DFT results

[r2SCAN] YZnIn6 (space group P4/mmm, No. 123): avg. Bader vol. (Y) = 17.9 Å³, avg. Bader vol. (Zn) = 19.2 Å³, avg. Bader vol. (In) = 26.0 Å³
[r2SCAN+rVV10] CaAl2Cl8 (space group I4_1/acd, No. 142): avg. Bader vol. (Ca) = 13.6 Å³, avg. Bader vol. (Al) = 4.5 Å³, avg. Bader vol. (Cl) = 34.5 Å³
[r2SCAN+rVV10] Rb2KVS4 (space group Pmmn, No. 59): avg. Bader vol. (Rb) = 27.8 Å³, avg. Bader vol. (K) = 25.0 Å³, avg. Bader vol. (V) = 9.7 Å³, avg. Bader vol. (S) = 37.1 Å³
[r2SCAN+rVV10] alumohydrocalcite (CaAl2(CO3)2(OH)4·4H2O): avg. Bader vol. (Ca) = 11.6 Å³, avg. Bader vol. (Al) = 3.1 Å³, avg. Bader vol. (H) = 1.6 Å³, avg. Bader vol. (C) = 3.1 Å³, avg. Bader vol. (O) = 15.0 Å³
[r2SCAN+rVV10] MnGeSe3 (space group P2_1/m, No. 11): avg. Bader vol. (Mn) = 10.9 Å³, avg. Bader vol. (Ge) = 15.9 Å³, avg. Bader vol. (Se) = 27.3 Å³
[r2SCAN+rVV10] C10H14CrN2NaO8 (space group C2/c, No. 15): avg. Bader vol. (Na) = 9.5 Å³, avg. Bader vol. (Cr) = 7.8 Å³, avg. Bader vol. (C) = 6.8 Å³, avg. Bader vol. (O) = 16.5 Å³, avg. Bader vol. (N) = 8.5 Å³, avg. Bader vol. (H) = 5.5 Å³
[r2SCAN] LaZnIn2 (space group Cmcm): avg. Bader vol. (La) = 25.1 Å³, avg. Bader vol. (Zn) = 19.7 Å³, avg. Bader vol. (In) = 27.5 Å³
[r2SCAN] Ag5ZnAl2 (space group Pbam, No. 55): avg. Bader vol. (Ag) = 18.9 Å³, avg. Bader vol. (Zn) = 12.9 Å³, avg. Bader vol. (Al) = 11.1 Å³
[r2SCAN+rVV10] C12H24Br8Fe2N24Zn (space group P-3, No. 147): avg. Bader vol. (Zn) = 9.2 Å³, avg. Bader vol. (Fe) = 12.4 Å³, avg. Bader vol. (C) = 8.8 Å³, avg. Bader vol. (N) = 12.4 Å³, avg. Bader vol. (H) = 6.1 Å³, avg. Bader vol. (Br) = 41.6 Å³
[r2SCAN+rVV10] MgTlBi (space group Pnma, No. 62): avg. Bader vol. (Mg) = 8.4 Å³, avg. Bader vol. (Tl) = 31.7 Å³, avg. Bader vol. (Bi) = 48.6 Å³
[r2SCAN] K2BaRhO4 (space group I-4m2, No. 119): avg. Bader vol. (K) = 18.0 Å³, avg. Bader vol. (Ba) = 24.1 Å³, avg. Bader vol. (Rh) = 17.8 Å³, avg. Bader vol. (O) = 15.3 Å³
[r2SCAN+rVV10] YPo (space group Fm-3m, No. 225): avg. Bader vol. (Y) = 18.4 Å³, avg. Bader vol. (Po) = 44.3 Å³
[r2SCAN] BaRuIrO6 (space group P312, No. 149): avg. Bader vol. (Ba) = 25.7 Å³, avg. Bader vol. (Ru) = 10.1 Å³, avg. Bader vol. (Ir) = 11.8 Å³, avg. Bader vol. (O) = 14.6 Å³
[r2SCAN] AgAl5 (space group P4/mmm, No. 123): avg. Bader vol. (Ag) = 20.0 Å³, avg. Bader vol. (Al) = 15.4 Å³
[r2SCAN] HfNi15Al4 (space group P4/mmm, No. 123): avg. Bader vol. (Hf) = 11.6 Å³, avg. Bader vol. (Ni) = 12.9 Å³, avg. Bader vol. (Al) = 5.1 Å³
[r2SCAN+rVV10] HgBrF5 (space group C2/c, No. 15): avg. Bader vol. (Hg) = 17.6 Å³, avg. Bader vol. (Br) = 16.7 Å³, avg. Bader vol. (F) = 12.4 Å³